Simulation summary

Q: What does r2SCAN+rVV10 give for NaPb₂YBr₈ in P2/m, monoclinic?
A: The calculated band-gap energy is 3.52 eV.

Q: What does r2SCAN+rVV10 give for C₄H₁₀Hg₂O₆P₂ in P2₁/c, monoclinic?
A: The CBM effective mass is 2.50 m_e.

Q: What does r2SCAN+SOC give for Ta₅Nb₄Fe in P4/mmm, tetragonal?
A: The MCA constant is 1.58 MJ/m³ and the magnetocrystalline anisotropy energy is 1.7 meV per magnetic atom.

Task: estimate the r2SCAN+SOC result for RbClF₄ in I4/mcm, tetragonal.
Answer: valence-band spin-splitting energy 0.00 meV, linear-in-k valence-band spin-splitting parameter 0.00 eV Å, spin splitting of the conduction band 0.00 meV and conduction-band spin-splitting coefficient α 0.00 eV Å

Q: What does r2SCAN give for Y2RuAl3 in R-3m?
A: The hyperbolic bandwidth is 0.00 eV and the average interband ε₂ between 800 and 2500 nm is 38.

Q: What does r2SCAN give for Zr₂Pd₂InSb in I4̄2d, tetragonal?
A: The CBM effective mass is 0.62 m_e.

Q: What does r2SCAN give for Pt₅CuAg₂ in I4/mmm, tetragonal?
A: The elastic modulus c11 is 253 GPa, the elastic modulus c12 is 189 GPa, the elastic modulus c13 is 165 GPa, the elastic modulus c33 is 248 GPa, the elastic modulus c44 is 69.3 GPa and the elastic modulus c66 is 83.7 GPa.

Task: estimate the r2SCAN shifted to the HSE06 gap result for Ba₃Fe₂O₅Te in P4/mmm, tetragonal.
Answer: ordinary index no at 589 nm (E ⊥ c) 2.52 and refractive index n in the crystallographic c direction at λ = 589 nm 2.65